Simulation summary

Formula & Symmetry & Case & Functional & Remark & Result \\
\hline
H-covered Ge(110) & - & reaction AsH3(g) + H* → AsH2* + H2(g) (exchange with a surface group; the two bonds swap partners) at a surface Ge atom, 1.36 nm² cell & ωB97M-V//r2SCAN+rVV10 & not checked against measurements & activation energy from the adsorbed state 2.33 eV; apparent activation energy (TS relative to the separated reactants) 2.15 eV; barrier for the back reaction of the adsorbed products 2.64 eV; overall barrier height, largest energy difference between any state and a later, higher one, counting desorption 2.33 eV \\
neodymium-doped wurtzite AlN (25% of cation sites) & - & 0 GPa, one Al$_{36}$Nd$_{12}$N$_{48}$ quasirandom supercell, spatially uniform +P to −P switching through P6_3/mmc & DFT (PBEsol) & not checked against measurements & energy barrier for polarization reversal 261.5 meV per formula unit; ΔE(reversed − initial), same dopant site occupancy 14.6 meV per formula unit; switched charge density along c divided by two (P$_s$) 113.7 μC/cm² \\
β-Si$_3$N$_4$ (0001) surface without adsorbates & - & surface Si atom (bonded to 3 N, and to Cl of the adsorbate; 0.2 Å below the adsorbate-free surface's top heavy atom) beside the adsorbed product of the step HfCl4 → HfCl3* + Cl*, at a coverage of 0.67/nm² & r2SCAN ΔSCF on r2SCAN+rVV10 geometries & its lab check passed, but had no case like this; the surface is metastable, as it has a lower form; the product may have lower forms & E$_B$(Si 2p3/2) (adsorbate-free surface E$_{vac}$ = 0, calibrated to one experimental line) 106.52 eV; Si 2p3/2 core-level shift with respect to the substrate line -0.29 eV; ΔBE_initial(Si 2p3/2) vs. substrate peak -0.34 eV; final-state (screening) contribution to the Si 2p3/2 binding energy shift from the substrate line 0.05 eV \\
gas-phase dissociation Hacac⁺ → CH3C(OH)CHCO + CH3⁺ & - & parent molecule: acetylacetone (enol) & ωB97M-V//ωB97X-D3(BJ) & not checked against measurements & E$_{diss}$ at 0 K 4.86 eV \\
carbon adatom layer on the Ti$_5$Si$_3$(0001) surface exposing both silicon and titanium & - & surface cell area 1.44 nm² & rev-vdW-DF2 & not checked against measurements; the surface itself rearranges & mean formation energy per adsorbate at 4.9 per nm², against CH$_4$(g) and H$_2$(g) 0.23 eV; mean formation energy per adsorbate at 6.3 per nm², against CH$_4$(g) and H$_2$(g) 0.54 eV; mean formation energy per adsorbate at 10.4 per nm², against CH$_4$(g) and H$_2$(g) 1.08 eV; mean formation energy per adsorbate at 14.6 per nm², against CH$_4$(g) and H$_2$(g) 1.35 eV \\
isolated neutral Na–As atom pair & - & lowest-lying state found, measured from the free-atom dissociation limit & scalar-relativistic MP2 & not checked against measurements & interatomic potential energy U(r) at r = 1.8 Å 3.296 eV; interatomic potential energy U(r) at r = 2 Å 1.203 eV; interatomic potential energy U(r) at r = 2.2 Å -0.111 eV; interatomic potential energy U(r) at r = 2.4 Å -0.739 eV \\
PH$_3$⁺ + B⁻ ion-pair channel in gas-phase electron–B(PH$_3$) collisions & - & - & r2SCAN-D4//ωB97X-D3(BJ) & not checked against measurements; a ground state's spin is unsure & thermochemical threshold at 0 K 9.85 eV \\
diamond cubic Si & - & Mg$_{\mathrm{Si}}$, charge -2, defect conc. 1E20 cm-3, w/o free-carrier scattering & PBEsol (partly with r2SCAN force constants) + T-matrix and Boltzmann transport & the same calculation in r2SCAN missed its lab check on dopants that give free carriers & phonon thermal conductivity at 300 K with the defect's mass mismatch but unchanged force constants 130 W/m·K; lattice thermal conductivity at 300 K with defect scattering from force-constant changes only 69.0 W/m·K \\
adsorbed CH$_2$C(O)CHC(O)CO on Cu(111) & - & - & rev-vdW-DF2 & this method missed its lab check & ΔE$_f$ (vs. CH$_4$(g), H$_2$O(g), H$_2$(g)) 8.22 eV \\
isolated neutral N–Si atom pair & - & lowest-energy state found, zero impact parameter, as a function of c.m. collision energy & scalar-relativistic Hartree-Fock & not checked against measurements & r$_{min}$ at 1000 eV 0.3058 Å \\
amorphous SiO$_2$ surface with 4.1 OH groups per nm² & - & band of the Si-O stretch of OH bonded to Si (mixed with the motion of the slab's own bonds; the higher in wavenumber of 2 such; one mode per cell) at the reacting site before the step O-H* + SiHCl3 → O-SiHCl2* + HCl, cell area 1.5 nm² & DFT (PBEsol) & such values missed their lab check in r2SCAN+rVV10; one small patch, and a learned potential made the glass & harmonic frequency 944 cm-1 \\
zinc-blende BN & - & Mg$_{\mathrm{B}}$, charge state +1, 2 unpaired electrons, free-carrier scattering neglected, defect concentration 1 × 10²⁰ cm⁻³ & r2SCAN + T-matrix and Boltzmann transport & this method missed its lab check on dopants that give free carriers; the defect's scattering is probably a little low; leaves out scattering by the defect's spin or reorientation; rough, as its spin state depends on the k-points; sensitive to a small gap between the defect's levels & κ$_L$ (300 K, boundary MFP 20 nm) 54.1 W/m·K; κ$_L$ (300 K, boundary MFP 100 nm) 126 W/m·K; κ$_L$ (300 K, boundary MFP 1000 nm) 219 W/m·K \\
gaseous GeMe2I2 & - & name: diiododimethylgermane & CCSD(T)//ωB97X-D3(BJ) & not checked against measurements & VIE 9.11 eV; adiabatic ionization energy (rearranged cation) 8.78 eV; adiabatic electron affinity EA_ad 1.21 eV \\
polar orthorhombic HfO$_2$ (space group Pca2₁) & - & (101)-oriented film under +2% epitaxial (biaxial) strain, coherent switching by the shift-across (SA) path through Pbcm & DFT (r2SCAN) & the same calculation in r2SCAN+rVV10 missed its lab check; real films switch at far lower fields & E$_c$,int from the path's maximum slope, forward direction 20.0 MV/cm; ideal coercive field from the steepest point of the switching energy profile, backward 19.9 MV/cm \\
(0001) face of ruthenium with 25% of its hcp hollows filled by oxygen in a 2×2 superstructure & - & surface O atom (bonded to Ru, and to Si of the adsorbate; 0.9 Å above the adsorbate-free surface's top heavy atom) beside reacted SiI4 (split into ISi (on O and Ru) and 3 × I (on Ru)), at a coverage of 0.99/nm² & r2SCAN on r2SCAN+rVV10 geometries & other products may be lower & ground-state QTAIM charge of O -1.33 e; Bader charge on core-ionised O, counting the hole's positive charge -0.86 e \\
AlN & P6$_3$mc & Sc_Al at the (11$\bar{2}$0) prismatic stacking fault, displacement vector 1/2[1$\bar{1}$01], charge state 0 & DFT (r2SCAN) & not checked against measurements & segregation energy at the site closest to the fault plane (negative = bound) -0.268 eV \\
dissociative ionization of gaseous CF$_3$CH$_2$I into CF$_3$CH$_2$ + I⁺ + 2 e⁻ by electron impact & - & parent molecule: 1,1,1-trifluoro-2-iodoethane & r2SCAN-D4//ωB97X-D3(BJ) & - & thermochemical threshold at 0 K 12.53 eV \\
rock-salt CNb & - & - & r2SCAN + spin-orbit coupling & not checked against measurements & squared free-carrier (Drude) plasma energy 58.7 eV² \\
MnP-type NiSi & Pnma & Mn on Ni's site & RPBE & not checked against measurements & minimum principal component of the elastic dipole tensor (positive = expansive) -1.5 eV; P$_2$, elastic dipole tensor eigenvalue with P$_1$ ≤ P$_2$ ≤ P$_3$ (positive for expansion) 0.2 eV; maximum eigenvalue of the elastic dipole tensor P$_{ij}$ (positive = expansive) 3.2 eV \\
low-density a-InGaZnO$_4$ model with ρ = 5.53 g·cm⁻³ & - & In atom (bonded to 4 O; 2.92 Å from the defect) at an O vacancy (charge 0; the missing O was bonded to 3 In and 1 Zn; nearest metals In at 1.7 Å, Zn at 2.0 Å, In at 2.5 Å, In at 2.9 Å and In at 2.9 Å) & DFT (r2SCAN) & such values missed their lab check, which had only other elements; a learned potential made the glass & C_Q (e²qQ/h) of ¹¹⁵In 175 MHz; η$_Q$ 0.15 \\
NF$_3$ adsorption complex on clean Ti(0001) & - & coverage 0.84 per nm², reacted: split into N (on Ti) and 3 × F (on Ti), 3 F-N bonds opened & r2SCAN+rVV10 & this method missed its lab check; the slab's magnetism is unchecked; the slab's magnetism is probably much exaggerated; other products may be lower & ΔE$_{ads}$, reactive, from the gas phase (exothermic < 0) -19.21 eV \\
HfF4 adsorbed on TiN(111), with a full layer of O in the places of the next N, and H on one O in three & - & coverage 1.08 per nm², intact & rev-vdW-DF2 & not checked against measurements; an idealized termination & adsorption energy (negative if bound) -1.57 eV \\
180° DW on (010) in o-Hf$_{0.5}$Zr$_{0.5}$O$_2$ (Pca21) & - & with the tetragonal pattern kept and the polar layers in register, cations ordered in planes that alternate along c, at -3% biaxial strain across the polar axis & LDA on r2SCAN+rVV10 geometries & not checked against measurements & wall energy 381.3 mJ/m²; domain-wall migration barrier for a one-step shift of the whole wall, with O staying in its cation tetrahedron 79.5 mJ/m² \\
Al$_2$Pt & Fm$\bar{3}$m & O$_{\mathrm{i}}$ & DFT (r2SCAN) & not checked against measurements & relative formation energy of O (most stable site = 0) under extreme Pt-rich conditions, at which a native defect forms at no energy cost 0.00 eV; relative formation energy of O (most stable site = 0) under extreme Al-rich conditions, at which a native defect forms at no energy cost 1.44 eV; relative formation energy of O (most stable site = 0) at chemical potentials midway between the two limits 0.70 eV \\